Computed values

Calculations on Si₃I₄Cl₄ [#5] with rev-vdW-DF2 yield a formation energy of -0.59 eV/atom.

Calculations on VSiO₄ [#141] with r2SCAN yield a magnetization M of 0.00 μB/atom.

With r2SCAN, we obtain for Te₄O₁₁F₂ [#15] a calculated band gap E_g of 1.77 eV.

Calculations on Sr₂TaNbO₆ [#124] with r2SCAN yield an atomic volume of 13.1 Å³/atom.

Calculations on (POBr₃)₂(Br₂) [#2] with r2SCAN+D4 yield an atomic volume of 30.8 Å³/atom.

With r2SCAN+rVV10, we obtain for GdBiTe [#139] a formation energy of -1.20 eV/atom.

Calculations on La₃SbO₃ [#12] with r2SCANh yield a magnetization M of 0.00 μB/atom.

Calculations on Pu2C3-type lutetium sesquicarbide with r2SCAN yield an atomic volume of 12.7 Å³/atom.

With r2SCAN, we obtain for ZrIr₃B₂ [#191] a ρ of 14.78 g cm⁻³, a decomposition energy (negative if stable) of 63 meV per atom, a cohesive energy (E_coh) of 7.22 eV/atom and a N(E_F) of 0.35 per eV per atom.

Calculations on Rb2CrF4 [P4/mmm] with HSE06 yield a magnetization M of 0.00 μB/atom.

With r2SCAN+U, we obtain for Cs₂MgMnF₆ [#187] a magnetization M of 0.00 μB/atom.

With a study of an altermagnet's splitting in HSE06 (with r2SCAN+U's k-mesh correction), we obtain for lithium manganese(III) oxide [#88] a mean altermagnetic spin-splitting energy calculated with the HSE06 hybrid functional of 0.178 eV.